Relaxed structures from a DFT study of interstitial H near the interface of Si2N2O on Si(001)

They can include metastable forms and reference structures, such as a clean host or a free molecule. Learned potentials proposed many of the starting structures, and made any amorphous part.

A periodic cell (H9N50O25Si161, charge -1), relaxed in r2SCAN:
245
Lattice="11.5491 0 0 0 11.5491 0 -0.0578 0.2343 28.0609" pbc="T T T"
O 7.358 7.475 0.107
N 11.327 0.232 0.171
N 3.502 3.332 0.36
Si 9.495 3.911 0.724
Si 6.538 11.485 0.678
Si 1.383 0.333 0.896
Si 5.102 3.698 0.926
Si 5.894 7.628 0.871
Si 1.366 7.766 0.914
Si 9.702 0.098 0.988
Si 10.48 7.806 0.996
Si 2.076 4.021 1.142
Si 1.901 9.809 2.04
Si 5.818 1.81 2.109
Si 9.626 5.869 2.083
Si 5.964 9.644 2.1
Si 5.588 5.708 2.19
Si 9.529 2.062 2.254
Si 9.76 9.675 2.254
Si 1.674 2.085 2.414
Si 1.924 5.978 2.368
Si 7.647 5.812 3.449
Si 3.9 9.758 3.379
Si 3.81 1.918 3.488
Si 7.628 1.99 3.595
Si 11.477 5.774 3.602
Si 7.789 9.618 3.571
Si 0.096 9.748 3.619
Si 11.363 2.042 3.746
Si 3.828 5.927 3.693
Si 3.832 0.046 4.887
Si 3.836 3.881 4.873
Si 7.675 3.937 4.901
Si 7.686 7.704 4.912
Si -0.011 7.765 4.919
Si 3.867 7.897 4.913
Si 7.702 11.581 4.914
Si 11.516 0.075 5.016
Si 11.479 3.946 5.053
Si 1.93 0.072 6.301
Si 5.761 0.062 6.259
Si 1.932 3.894 6.277
Si 5.746 3.937 6.253
Si 9.546 3.935 6.343
Si 9.608 7.748 6.296
Si 1.929 7.785 6.276
Si 5.77 7.802 6.294
Si 9.582 11.595 6.339
Si 5.769 2.01 7.615
Si 1.944 5.827 7.618
Si 5.741 5.847 7.634
Si 1.926 1.997 7.659
Si 9.586 1.995 7.673
Si 9.591 5.843 7.691
Si 1.903 9.698 7.662
Si 5.766 9.719 7.66
Si 9.581 9.672 7.684
Si -0.015 2 9.005
Si 3.854 2.023 8.999
Si 7.662 2.006 9.023
Si 0.013 5.799 8.987
Si 3.833 5.82 9.016
Si 7.653 5.832 9.026
Si -0.017 9.693 9.025
Si 3.838 9.714 9.023
Si 7.66 9.719 9.049
Si 0.007 7.723 10.326
Si 3.83 7.755 10.339
Si 3.846 0.123 10.371
Si 7.674 0.108 10.405
Si 11.522 0.091 10.372
Si -0.01 3.902 10.405
Si 3.833 3.909 10.419
Si 7.684 3.908 10.417
Si 7.648 7.763 10.354
Si 9.613 7.726 11.638
Si 9.61 0.143 11.746
Si 1.915 0.169 11.716
Si 5.729 7.725 11.713
Si 1.92 7.761 11.704
Si 5.746 0.132 11.772
Si 9.619 3.848 11.789
Si 1.903 3.898 11.803
Si 5.755 3.874 11.791
Si 9.622 9.666 12.931
Si 9.583 5.845 13.047
Si 5.701 9.68 12.988
Si 1.904 9.75 12.96
Si 5.76 5.81 13.115
Si 1.928 5.867 13.118
Si 1.947 2.003 13.238
Si 9.822 1.972 13.243
Si 5.775 2.008 13.264
Si 7.676 9.546 14.209
Si 3.777 9.708 14.343
Si -0.013 9.821 14.277
Si 11.493 6.001 14.389
Si 7.819 1.937 14.483
Si 3.864 5.8 14.511
Si 7.692 5.769 14.471
Si 3.836 1.993 14.695
Si 0.326 2.034 14.985
Si 7.664 11.383 15.586
Si 7.607 7.745 15.729
Si 3.783 7.807 15.716
Si -0.012 7.998 15.669
Si 7.834 3.87 15.895
Si -0.002 4.236 15.873
Si 3.794 11.461 15.908
H 1.589 2.021 15.964
Si 11.415 11.44 15.969
Si 3.81 3.997 16.08
Si 9.562 8.211 16.913
Si 5.846 10.697 16.881
Si 1.868 7.872 17.091
Si 5.657 8.179 17.057
Si 5.901 3.672 17.213
Si 9.356 11.102 17.167
Si 9.734 4.421 17.331
Si 1.798 4.661 17.33
Si 1.817 11.101 17.257
O 9.289 0.994 18.007
N 1.711 6.321 18.05
N 1.934 9.442 17.997
N 9.094 9.576 18.064
N 6.086 2.193 18.262
H 10.086 3.35 18.29
O 5.324 7.272 18.435
O 1.504 3.526 18.51
Si 9.766 6.573 18.473
N 1.926 0.653 18.617
N 6.309 4.694 18.623
Si 6.156 0.493 18.716
N 8.259 7.145 19.112
Si 1.73 2.208 19.409
Si 5.506 5.979 19.419
Si 8.85 1.455 19.483
Si 6.641 3.263 19.5
Si 8.297 8.841 19.483
N 4.858 11.213 19.605
Si 3.315 0.344 19.709
Si 1.12 6.563 19.688
N 11.023 7.049 19.653
Si 1.667 9.456 19.692
N 7.497 0.476 19.877
H 7.923 6.664 19.941
O 6.816 9.381 19.946
N 3.373 2.052 19.967
N 8.241 3.014 19.969
N 4.11 5.141 20.003
O 0.087 9.662 20.036
N 2.107 7.914 20.36
O 10.12 1.168 20.452
N 2.53 10.628 20.619
Si 4.118 3.415 20.659
Si 10.851 8.408 20.723
Si 5.508 10.012 20.747
O 5.711 3.122 20.845
N 1.339 5.32 20.794
O 6.266 6.473 20.838
N 0.808 2.49 20.939
N 9.231 8.791 20.95
Si 3 5.475 21.248
N 4.727 8.592 21.444
Si 7.491 0.337 21.59
Si 10.847 2.071 21.59
Si 8.43 3.265 21.68
O 10.041 3.497 21.793
Si 1.342 3.903 21.782
Si 3.076 8.13 21.819
N 3.059 3.878 21.879
N 6.024 11.134 21.992
H 7.69 4.438 22.127
Si 5.909 7.453 22.109
O -0.022 8.204 22.194
Si 2.422 10.777 22.288
N 8.709 10.979 22.344
N 8.033 1.772 22.493
N 3.054 6.581 22.528
Si 8.684 9.295 22.485
O 3.608 11.727 22.747
N 7.169 8.475 22.755
O 1.071 11.419 22.852
N 2.593 9.259 23.001
Si 5.134 0.321 23.223
N 10.75 1.425 23.217
Si 9.133 0.72 23.409
N 5.171 2.033 23.389
H 6.047 2.537 23.406
N 0.806 4.26 23.439
N 5.381 6.388 23.473
H 6.784 8.816 23.637
Si 11.099 8.078 23.751
Si 0.808 1.085 23.891
O 7.947 6.061 23.869
N 10.533 6.5 23.94
N 9.732 9.127 23.923
N 2.198 2.122 23.964
Si 3.775 5.973 23.996
Si 3.873 2.605 24.301
N 3.495 4.313 24.448
Si 11.317 5.102 24.425
Si 6.526 5.968 24.616
Si 1.889 3.675 24.67
Si 2.194 9.364 24.654
Si 9.211 5.944 24.826
N 5.411 11.352 24.821
N 0.876 8.22 24.856
N 8.519 11.57 24.91
N 9.871 4.354 25.019
H 1.78 10.699 24.965
H 5.22 10.406 25.126
O 6.549 4.467 25.229
Si 9.204 10.038 25.285
N 3.208 6.785 25.416
O 0.561 0.719 25.456
O 3.456 9.299 25.749
O 6.436 7.11 25.783
N 0.666 5.537 25.879
Si 1.51 6.985 25.881
N 4.124 2.072 25.972
Si 5.414 0.97 26.074
N 6.858 1.954 26.15
O 8.076 9.193 26.116
O 8.92 6.687 26.244
N 9.789 1.742 26.329
N 1.63 3.242 26.339
O 10.411 10.493 26.289
Si 8.254 0.981 26.373
Si 9.758 3.436 26.449
Si 10.974 0.481 26.548
Si 6.873 3.622 26.602
Si 7.702 7.705 26.61
Si 3.551 7.943 26.657
Si 2.94 2.434 27.147
Si 0.795 4.422 27.261
N 8.367 3.886 27.368
N 1.99 7.671 27.398
O 5.444 11.654 27.464
O 5.779 4.237 27.581
H 10.023 8.184 27.644
N 10.786 3.984 27.698
O 4.718 8.021 27.736
O 2.405 1.013 27.789
N 8.14 0.286 28.008

A periodic cell (H9N50O25Si161, charge -1), relaxed in r2SCAN:
245
Lattice="11.5491 0 0 0 11.5491 0 -0.0578 0.2343 28.0609" pbc="T T T"
O 7.355 7.477 0.105
N 11.326 0.232 0.168
N 3.5 3.334 0.357
Si 9.493 3.91 0.72
Si 6.535 11.485 0.675
Si 1.381 0.334 0.894
Si 5.099 3.699 0.922
Si 5.889 7.631 0.866
Si 1.365 7.768 0.91
Si 9.699 0.097 0.986
Si 10.478 7.806 0.991
Si 2.073 4.023 1.14
Si 1.898 9.809 2.039
Si 5.814 1.81 2.106
Si 9.623 5.868 2.077
Si 5.96 9.645 2.098
Si 5.583 5.709 2.184
Si 9.526 2.061 2.25
Si 9.757 9.673 2.251
Si 1.671 2.085 2.412
Si 1.921 5.979 2.365
Si 7.643 5.81 3.439
Si 3.897 9.756 3.38
Si 3.807 1.917 3.487
Si 7.624 1.988 3.591
Si 11.473 5.773 3.599
Si 7.784 9.617 3.568
Si 0.092 9.747 3.617
Si 11.36 2.041 3.743
Si 3.826 5.927 3.69
Si 3.828 0.044 4.887
Si 3.832 3.88 4.871
Si 7.67 3.937 4.893
Si 7.681 7.698 4.903
Si 11.533 7.764 4.918
Si 3.866 7.894 4.916
Si 7.698 11.58 4.911
Si 11.511 0.074 5.014
Si 11.476 3.946 5.05
Si 5.745 3.937 6.248
Si 1.925 0.07 6.299
Si 5.757 0.06 6.259
Si 1.927 3.893 6.275
Si 9.538 3.936 6.335
Si 9.598 7.743 6.29
Si 1.924 7.78 6.275
Si 5.772 7.795 6.294
Si 9.577 11.594 6.337
Si 5.76 2.011 7.611
Si 1.939 5.823 7.62
Si 5.73 5.839 7.639
Si 1.922 1.995 7.657
Si 9.581 1.998 7.667
Si 9.589 5.839 7.689
Si 1.899 9.694 7.656
Si 5.767 9.714 7.658
Si 9.572 9.666 7.677
Si 3.849 2.032 8.999
Si 7.656 2.009 9.016
Si 11.527 2.01 8.998
Si 0.008 5.783 8.989
Si 3.824 5.8 9.025
Si 7.65 5.834 9.022
Si 3.838 9.701 9.012
Si 11.521 9.676 9.012
Si 7.659 9.723 9.056
Si 3.845 0.117 10.341
Si 0.012 7.711 10.322
Si 3.822 7.743 10.332
Si 11.526 11.633 10.335
Si 7.662 0.123 10.414
Si 0.033 3.894 10.423
Si 3.777 3.898 10.446
Si 7.662 3.907 10.413
Si 7.646 7.763 10.357
Si 9.617 7.728 11.633
Si 1.913 0.126 11.659
Si 9.624 0.11 11.728
Si 1.92 7.735 11.707
Si 5.721 7.728 11.706
Si 5.723 0.135 11.775
Si 5.726 3.887 11.781
Si 9.622 3.895 11.752
Si 1.89 3.769 11.902
Si 1.905 9.733 12.934
Si 9.629 9.654 12.947
Si 5.696 9.678 12.986
Si 1.923 5.822 13.086
Si 5.747 5.816 13.114
Si 9.582 5.857 13.055
Si 9.661 1.995 13.181
Si 5.728 2.029 13.259
Si 1.89 1.684 13.468
Si 7.67 9.548 14.202
H 1.893 0.315 14.321
Si 3.771 9.716 14.33
Si 0.005 9.844 14.272
Si 11.506 6 14.377
Si 7.738 1.937 14.52
Si 3.844 5.815 14.5
Si 7.682 5.779 14.464
Si 11.473 2.069 14.733
Si 3.845 2.022 14.75
Si 7.663 11.369 15.598
Si 3.78 7.818 15.709
Si 7.6 7.752 15.728
Si -0.022 8.008 15.653
Si 7.825 3.89 15.899
Si -0.013 4.212 15.85
Si 3.809 11.458 15.902
Si 11.424 11.502 15.946
Si 3.828 4.038 16.094
Si 9.56 8.224 16.907
Si 5.847 10.692 16.897
Si 1.854 7.877 17.07
Si 5.651 8.182 17.058
Si 5.904 3.689 17.229
Si 1.829 11.116 17.241
Si 9.376 11.12 17.168
Si 9.734 4.431 17.326
Si 1.8 4.652 17.317
O 9.283 1.013 18.006
N 1.69 6.314 18.026
N 1.907 9.453 17.978
N 9.102 9.589 18.06
N 6.089 2.204 18.267
H 10.078 3.36 18.288
O 5.323 7.274 18.436
O 1.496 3.518 18.493
Si 9.765 6.585 18.463
N 1.934 0.668 18.601
N 6.323 4.703 18.637
Si 6.162 0.5 18.717
N 8.259 7.155 19.103
Si 1.731 2.212 19.411
Si 5.51 5.985 19.424
Si 8.852 1.463 19.487
Si 6.646 3.27 19.509
Si 8.3 8.852 19.477
N 11.021 7.052 19.646
N 4.862 11.222 19.607
Si 3.318 0.35 19.702
Si 1.116 6.563 19.673
Si 1.658 9.462 19.677
N 7.5 0.485 19.881
H 7.925 6.674 19.932
O 6.819 9.389 19.945
N 3.374 2.058 19.965
N 8.245 3.021 19.977
N 4.113 5.144 19.999
O 0.082 9.664 20.036
N 2.108 7.918 20.339
O 10.123 1.172 20.452
N 2.523 10.636 20.603
Si 4.12 3.419 20.66
Si 10.848 8.407 20.719
Si 5.512 10.019 20.746
N 1.339 5.322 20.782
O 6.269 6.48 20.84
N 0.809 2.494 20.937
O 5.712 3.127 20.851
N 9.23 8.793 20.947
Si 2.999 5.479 21.24
N 4.727 8.599 21.439
Si 7.493 0.342 21.593
Si 10.849 2.073 21.592
Si 8.434 3.27 21.688
O 10.046 3.5 21.796
Si 1.34 3.909 21.779
Si 3.074 8.134 21.805
N 3.057 3.884 21.875
N 6.028 11.138 21.993
H 7.694 4.442 22.134
Si 5.907 7.461 22.11
O -0.022 8.198 22.188
Si 2.418 10.782 22.274
N 8.713 10.983 22.342
N 8.036 1.776 22.498
N 3.053 6.586 22.519
Si 8.684 9.299 22.482
O 3.608 11.73 22.729
N 7.167 8.483 22.755
O 1.071 11.427 22.841
N 2.586 9.263 22.986
Si 5.131 0.324 23.219
N 10.752 1.427 23.218
Si 9.136 0.721 23.411
N 5.168 2.036 23.387
H 6.046 2.537 23.407
N 0.805 4.265 23.435
N 5.379 6.393 23.47
H 6.782 8.829 23.635
Si 11.098 8.078 23.746
Si 0.81 1.087 23.89
O 7.943 6.065 23.867
N 10.529 6.501 23.937
N 9.733 9.129 23.918
N 2.199 2.125 23.961
Si 3.772 5.978 23.99
Si 3.873 2.609 24.3
N 3.494 4.317 24.442
Si 11.315 5.103 24.422
Si 6.523 5.969 24.614
Si 2.192 9.364 24.64
Si 1.888 3.679 24.666
Si 9.207 5.944 24.823
N 0.877 8.221 24.848
N 5.401 11.354 24.817
N 8.517 11.568 24.908
N 9.869 4.354 25.014
H 1.78 10.7 24.951
H 5.208 10.409 25.122
O 6.547 4.467 25.224
Si 9.204 10.037 25.282
N 3.206 6.787 25.411
O 0.563 0.718 25.454
O 3.455 9.3 25.735
O 6.434 7.109 25.782
N 0.663 5.539 25.876
Si 1.509 6.988 25.877
N 4.123 2.076 25.97
Si 5.411 0.971 26.071
N 6.856 1.953 26.144
O 8.076 9.191 26.111
O 8.916 6.685 26.243
N 9.787 1.74 26.324
N 1.628 3.245 26.334
O 10.412 10.492 26.285
Si 8.252 0.98 26.37
Si 9.757 3.435 26.444
Si 10.974 0.481 26.545
Si 6.87 3.621 26.598
Si 7.7 7.705 26.608
Si 3.549 7.948 26.65
Si 2.937 2.436 27.144
Si 0.793 4.423 27.258
N 8.365 3.884 27.363
N 1.988 7.676 27.392
O 5.441 11.653 27.459
O 5.776 4.235 27.576
H 10.022 8.185 27.639
N 10.784 3.983 27.693
O 4.717 8.029 27.728
O 2.403 1.014 27.785
N 8.137 0.286 28.004

A periodic cell (H9N50O25Si161, net moment 1 μB), relaxed in r2SCAN:
245
Lattice="11.5491 0 0 0 11.5491 0 -0.0578 0.2343 28.0609" pbc="T T T"
O 7.357 7.473 0.106
N 11.325 0.23 0.171
N 3.499 3.331 0.361
Si 9.492 3.909 0.718
Si 6.537 11.482 0.674
Si 1.381 0.331 0.894
Si 5.1 3.697 0.921
Si 5.892 7.627 0.866
Si 1.365 7.766 0.909
Si 9.699 0.095 0.986
Si 10.479 7.804 0.99
Si 2.073 4.021 1.141
Si 1.899 9.805 2.039
Si 5.815 1.807 2.103
Si 9.623 5.867 2.076
Si 5.963 9.64 2.098
Si 9.525 2.059 2.249
Si 5.584 5.706 2.184
Si 9.757 9.67 2.25
Si 1.671 2.083 2.412
Si 1.922 5.978 2.365
Si 7.645 5.808 3.439
Si 3.899 9.752 3.377
Si 3.808 1.912 3.482
Si 7.625 1.984 3.589
Si 11.473 5.771 3.596
Si 7.786 9.611 3.568
Si 0.093 9.742 3.615
Si 11.359 2.037 3.741
Si 3.827 5.924 3.689
Si 3.83 0.04 4.882
Si 3.834 3.876 4.866
Si 7.672 3.934 4.889
Si 7.683 7.694 4.908
Si 11.534 7.759 4.915
Si 3.868 7.891 4.914
Si 7.699 11.574 4.907
Si 11.512 0.07 5.01
Si 11.476 3.942 5.046
Si 5.746 3.933 6.243
Si 1.927 0.065 6.292
Si 5.759 0.054 6.253
Si 1.929 3.889 6.267
Si 9.539 3.931 6.331
Si 9.603 7.739 6.294
Si 1.925 7.777 6.27
Si 5.771 7.792 6.296
Si 9.578 11.588 6.332
Si 1.924 1.991 7.646
Si 5.768 2.006 7.6
Si 1.94 5.817 7.612
Si 5.735 5.832 7.637
Si 9.577 1.991 7.658
Si 9.587 5.831 7.689
Si 1.9 9.69 7.652
Si 5.769 9.713 7.657
Si 9.573 9.665 7.679
Si 3.855 2.018 8.98
Si 7.658 2.004 9.012
Si 11.526 1.996 8.983
Si 0.012 5.788 8.983
Si 3.822 5.803 9.017
Si 7.651 5.831 9.026
Si 3.836 9.694 9.009
Si 11.528 9.673 9.011
Si 7.66 9.718 9.055
Si 3.86 0.115 10.336
Si 11.518 0.085 10.337
Si 0.007 7.708 10.323
Si 3.827 7.74 10.334
Si 7.663 0.118 10.409
Si -0.005 3.882 10.4
Si 3.818 3.885 10.422
Si 7.662 3.901 10.411
Si 7.646 7.761 10.358
Si 1.921 0.124 11.647
Si 9.615 7.727 11.636
Si 9.619 0.105 11.729
Si 1.92 7.728 11.696
Si 5.723 7.723 11.71
Si 5.73 0.127 11.775
Si 1.892 3.858 11.817
Si 5.738 3.881 11.794
Si 9.611 3.893 11.763
Si 1.908 9.728 12.933
Si 9.628 9.654 12.948
Si 5.698 9.675 12.988
Si 1.924 5.836 13.122
Si 5.751 5.815 13.119
Si 9.577 5.86 13.059
Si 9.655 1.987 13.18
Si 5.731 2.015 13.26
Si 1.89 1.851 13.376
H 1.788 0.433 14.113
Si 7.671 9.545 14.207
Si 3.773 9.715 14.333
Si 0.005 9.845 14.275
Si 11.493 6.004 14.391
Si 7.738 1.937 14.536
Si 3.856 5.81 14.514
Si 7.682 5.777 14.473
Si 3.835 2.013 14.749
Si 11.471 2.079 14.737
Si 7.663 11.366 15.601
Si 3.777 7.819 15.717
Si 7.602 7.751 15.735
Si -0.017 8.014 15.665
Si 7.824 3.891 15.91
Si -0.013 4.221 15.868
Si 3.814 11.453 15.919
Si 11.426 11.506 15.953
Si 3.821 4.03 16.106
Si 9.56 8.224 16.913
Si 5.853 10.69 16.907
Si 1.856 7.879 17.083
Si 5.653 8.18 17.064
Si 5.904 3.682 17.238
Si 9.369 11.12 17.177
Si 9.729 4.429 17.341
Si 1.799 4.657 17.333
Si 1.829 11.119 17.256
O 9.286 1.014 18.007
N 1.69 6.317 18.033
N 1.906 9.457 17.981
N 9.102 9.59 18.06
N 6.09 2.202 18.27
H 10.083 3.354 18.292
O 5.319 7.27 18.433
O 1.493 3.516 18.495
Si 9.769 6.587 18.474
N 1.933 0.67 18.605
N 6.319 4.702 18.636
Si 6.16 0.502 18.73
N 8.258 7.159 19.099
Si 1.729 2.214 19.422
Si 5.506 5.984 19.429
Si 8.854 1.464 19.492
Si 6.648 3.27 19.515
Si 8.299 8.853 19.485
N 4.86 11.22 19.609
Si 3.318 0.351 19.712
Si 1.116 6.565 19.687
N 11.021 7.053 19.651
Si 1.655 9.464 19.685
N 7.502 0.483 19.881
H 7.915 6.676 19.924
O 6.816 9.39 19.937
N 3.375 2.06 19.965
N 8.247 3.022 19.976
N 4.11 5.142 20
O 0.076 9.664 20.031
N 2.107 7.92 20.343
O 10.129 1.172 20.45
N 2.518 10.638 20.607
Si 4.12 3.418 20.667
Si 10.847 8.41 20.726
N 1.339 5.319 20.785
O 6.271 6.481 20.838
Si 5.512 10.017 20.752
N 0.81 2.494 20.94
O 5.713 3.126 20.852
N 9.227 8.792 20.95
Si 2.999 5.478 21.246
N 4.727 8.595 21.437
Si 7.495 0.341 21.597
Si 10.849 2.071 21.596
Si 8.436 3.271 21.692
O 10.049 3.5 21.794
Si 1.34 3.908 21.787
Si 3.075 8.135 21.811
N 3.058 3.883 21.879
N 6.029 11.139 21.993
H 7.695 4.444 22.133
Si 5.908 7.458 22.114
O -0.021 8.204 22.191
Si 2.419 10.784 22.281
N 8.716 10.983 22.343
N 8.039 1.776 22.496
N 3.052 6.586 22.521
Si 8.683 9.299 22.489
O 3.61 11.736 22.718
N 7.165 8.485 22.754
O 1.071 11.426 22.846
N 2.591 9.265 22.991
Si 5.13 0.327 23.22
N 10.752 1.427 23.22
Si 9.138 0.72 23.415
N 5.169 2.038 23.387
H 6.048 2.536 23.422
N 0.806 4.264 23.438
N 5.379 6.391 23.47
H 6.778 8.831 23.633
Si 11.098 8.078 23.75
Si 0.812 1.087 23.895
O 7.943 6.065 23.866
N 10.53 6.501 23.937
N 9.732 9.128 23.921
N 2.2 2.125 23.963
Si 3.773 5.977 23.995
Si 3.874 2.609 24.304
N 3.494 4.317 24.445
Si 11.315 5.104 24.424
Si 6.524 5.967 24.615
Si 2.194 9.366 24.646
Si 1.888 3.679 24.671
Si 9.207 5.945 24.823
N 5.398 11.353 24.817
N 0.878 8.222 24.85
N 8.517 11.567 24.909
N 9.869 4.354 25.015
H 1.784 10.702 24.954
H 5.209 10.407 25.12
O 6.547 4.464 25.224
Si 9.203 10.036 25.286
N 3.206 6.788 25.412
O 0.564 0.718 25.458
O 3.456 9.301 25.741
O 6.433 7.108 25.783
N 0.665 5.537 25.877
Si 1.509 6.987 25.878
N 4.124 2.075 25.973
Si 5.411 0.969 26.073
N 6.856 1.951 26.147
O 8.074 9.191 26.114
O 8.917 6.685 26.242
N 9.788 1.739 26.326
N 1.629 3.243 26.338
O 10.411 10.491 26.288
Si 8.252 0.98 26.371
Si 9.756 3.434 26.444
Si 10.974 0.479 26.547
Si 6.87 3.62 26.598
Si 7.699 7.703 26.608
Si 3.55 7.947 26.652
Si 2.937 2.433 27.146
Si 0.792 4.423 27.259
N 8.364 3.883 27.364
N 1.989 7.674 27.395
O 5.442 11.649 27.461
O 5.776 4.235 27.577
H 10.021 8.183 27.638
N 10.783 3.983 27.695
O 4.716 8.026 27.733
O 2.404 1.012 27.789
N 8.138 0.284 28.006

A periodic cell (H9N50O25Si161, net moment 1 μB), relaxed in r2SCAN:
245
Lattice="11.5491 0 0 0 11.5491 0 -0.0578 0.2343 28.0609" pbc="T T T"
O 7.359 7.466 0.112
N 11.324 0.231 0.174
N 3.498 3.327 0.362
Si 9.491 3.907 0.718
Si 6.535 11.478 0.673
Si 1.381 0.328 0.894
Si 5.099 3.693 0.92
Si 5.892 7.621 0.868
Si 1.365 7.762 0.913
Si 9.698 0.093 0.987
Si 10.479 7.798 0.99
Si 2.073 4.017 1.142
Si 1.899 9.802 2.037
Si 5.814 1.802 2.1
Si 9.623 5.861 2.076
Si 5.962 9.635 2.095
Si 9.525 2.056 2.248
Si 5.584 5.698 2.183
Si 9.756 9.664 2.247
Si 1.673 2.078 2.412
Si 1.925 5.972 2.364
Si 7.643 5.797 3.437
Si 3.899 9.744 3.374
Si 3.809 1.904 3.48
Si 7.623 1.976 3.585
Si 11.476 5.757 3.589
Si 7.786 9.603 3.563
Si 0.093 9.733 3.61
Si 11.36 2.028 3.738
Si 3.828 5.913 3.688
Si 3.835 3.865 4.865
Si 7.671 3.923 4.888
Si 7.681 7.683 4.899
Si 11.537 7.745 4.903
Si 3.869 7.881 4.908
Si 3.831 11.58 4.879
Si 7.699 11.566 4.901
Si 11.512 0.06 5.005
Si 11.478 3.932 5.042
Si 5.745 3.92 6.243
Si 5.76 11.591 6.248
Si 1.927 0.052 6.287
Si 1.93 3.876 6.264
Si 9.542 3.916 6.325
Si 9.605 7.718 6.273
Si 1.926 7.764 6.261
Si 5.772 7.782 6.29
Si 9.578 11.575 6.323
Si 1.924 1.976 7.643
Si 5.766 1.991 7.6
Si 1.942 5.808 7.604
Si 5.739 5.823 7.631
Si 9.577 9.639 7.649
Si 1.9 9.675 7.642
Si 9.582 1.976 7.652
Si 9.59 5.818 7.678
Si 5.767 9.701 7.652
Si 3.851 1.999 8.982
Si 7.663 1.984 9.003
Si 11.528 1.976 8.981
Si 0.012 5.775 8.972
Si 3.826 5.797 9.006
Si 7.656 5.811 9.018
Si 3.833 9.686 9.005
Si 7.673 9.683 9.027
Si 11.519 9.652 8.988
Si 3.841 0.096 10.344
Si 0.004 7.697 10.31
Si 3.829 7.731 10.328
Si 11.511 11.599 10.32
Si -0.001 3.873 10.388
Si 3.823 3.881 10.404
Si 7.671 3.881 10.404
Si 7.652 7.739 10.351
Si 7.685 11.626 10.369
Si 9.62 7.71 11.633
Si 1.888 0.104 11.66
Si 1.916 7.728 11.683
Si 5.729 7.695 11.702
Si 5.759 11.616 11.718
Si 9.619 11.637 11.718
Si 1.901 3.868 11.801
Si 5.74 3.86 11.777
Si 9.62 3.878 11.76
Si 9.627 9.64 12.941
Si 1.902 9.714 12.939
Si 5.704 9.645 12.982
Si 1.922 5.842 13.106
Si 5.759 5.789 13.116
Si 9.586 5.843 13.061
Si 1.856 1.92 13.179
Si 5.785 1.941 13.171
Si 9.672 1.969 13.178
Si 7.675 9.524 14.207
Si 3.77 9.648 14.323
Si 0.001 9.819 14.272
Si 3.818 1.656 14.444
Si 11.504 5.982 14.396
Si 7.746 1.921 14.53
Si 3.856 5.831 14.495
Si 7.688 5.765 14.472
Si -0.009 2.032 14.693
H 3.662 2.918 15.475
Si 7.671 11.353 15.594
Si 7.606 7.735 15.741
Si 3.773 7.796 15.731
Si -0.02 8 15.666
Si 7.831 3.88 15.905
Si 0.041 4.19 15.865
Si 3.808 11.357 15.901
Si 11.443 11.489 15.936
Si 3.872 4.398 16.338
Si 9.563 8.217 16.92
Si 5.865 10.684 16.905
Si 1.84 7.895 17.099
Si 5.657 8.166 17.068
Si 9.374 11.117 17.173
Si 5.932 3.722 17.274
Si 9.756 4.418 17.325
Si 1.826 11.12 17.258
Si 1.797 4.728 17.391
O 9.299 1.005 18.01
N 1.899 9.469 17.994
N 1.63 6.369 18.072
N 9.104 9.59 18.06
N 6.093 2.22 18.284
H 10.084 3.347 18.291
O 5.332 7.276 18.45
O 1.51 3.544 18.514
Si 9.771 6.587 18.487
N 1.943 0.687 18.594
Si 6.16 0.513 18.73
N 6.367 4.716 18.677
N 8.257 7.162 19.102
Si 1.738 2.229 19.423
Si 5.523 5.992 19.447
Si 8.865 1.457 19.496
Si 6.664 3.271 19.539
Si 8.294 8.857 19.487
N 4.858 11.226 19.605
Si 3.318 0.361 19.713
Si 1.091 6.593 19.727
N 10.993 7.055 19.695
Si 1.644 9.479 19.699
N 7.505 0.484 19.881
H 7.917 6.684 19.931
O 6.81 9.395 19.933
N 3.382 2.067 19.97
N 8.264 3.013 19.987
N 4.124 5.147 20.009
O 0.062 9.674 20.034
N 2.093 7.94 20.366
O 10.139 1.165 20.456
N 2.509 10.656 20.611
Si 4.129 3.422 20.676
Si 10.829 8.428 20.743
N 1.342 5.329 20.797
Si 5.51 10.024 20.751
N 0.816 2.498 20.943
O 5.72 3.126 20.87
O 6.278 6.496 20.856
N 9.21 8.805 20.959
Si 3.004 5.484 21.248
N 4.723 8.606 21.442
Si 7.497 0.349 21.6
Si 10.858 2.069 21.601
Si 8.45 3.273 21.699
O 10.062 3.5 21.8
Si 1.343 3.913 21.793
Si 3.073 8.145 21.823
N 3.06 3.89 21.882
N 6.028 11.149 21.99
H 7.711 4.452 22.13
Si 5.903 7.471 22.127
O -0.028 8.232 22.203
Si 2.419 10.793 22.287
N 8.715 10.99 22.35
N 8.042 1.782 22.503
N 3.054 6.593 22.525
Si 8.673 9.308 22.501
O 3.612 0.199 22.717
N 7.155 8.5 22.771
O 1.071 11.43 22.856
N 2.595 9.277 23.002
Si 5.131 0.334 23.221
N 10.754 1.43 23.227
Si 9.138 0.726 23.423
N 5.171 2.044 23.393
H 6.05 2.543 23.429
N 0.807 4.268 23.443
N 5.377 6.398 23.477
H 6.768 8.848 23.649
Si 11.093 8.088 23.761
Si 0.812 1.093 23.903
O 7.942 6.071 23.865
N 10.532 6.507 23.937
N 9.723 9.131 23.932
N 2.2 2.131 23.966
Si 3.772 5.982 23.999
Si 3.874 2.613 24.308
N 3.495 4.322 24.45
Si 11.315 5.109 24.427
Si 6.524 5.972 24.618
Si 1.889 3.684 24.676
Si 2.192 9.374 24.657
Si 9.207 5.95 24.821
N 5.397 11.355 24.815
N 0.876 8.23 24.858
N 8.514 11.571 24.915
N 9.868 4.359 25.013
H 1.782 10.71 24.968
H 5.208 10.409 25.118
O 6.549 4.467 25.223
Si 9.198 10.04 25.296
N 3.204 6.794 25.414
O 0.565 0.724 25.465
O 6.434 7.111 25.787
O 3.454 9.306 25.751
N 0.666 5.54 25.879
Si 1.508 6.991 25.881
N 4.123 2.075 25.975
Si 5.41 0.97 26.073
N 6.854 1.953 26.149
O 8.071 9.196 26.128
O 8.919 6.69 26.241
N 9.786 1.743 26.328
N 1.628 3.245 26.341
O 10.41 10.496 26.291
Si 8.25 0.984 26.376
Si 9.755 3.439 26.443
Si 10.972 0.484 26.551
Si 6.868 3.622 26.598
Si 7.7 7.705 26.613
Si 3.549 7.949 26.657
Si 2.935 2.431 27.148
Si 0.792 4.424 27.262
N 8.363 3.886 27.363
N 1.989 7.673 27.399
O 5.442 11.646 27.459
O 5.773 4.237 27.575
H 10.027 8.174 27.637
N 10.782 3.985 27.694
O 4.718 8.021 27.735
O 2.402 1.009 27.787
N 8.137 0.284 28.008
